DFT results

## BaBi2Ru8O24 (Cm)
r2SCAN+rVV10 results
interlayer sliding barrier: 1.53 meV/Å²

## Ge2As2S5 (P-3m1)
r2SCAN+rVV10 results
interlayer sliding barrier: 1.74 meV/Å²